Computed values

Q: What does r²SCAN+rVV10 give for Na in an interstitial position (Na_i) in stibnite (antimony sulfide) (remark: this charge state isn't settled)?
A: The nearest-neighbour Na–S distance, charge state -1 is 2.57 Å.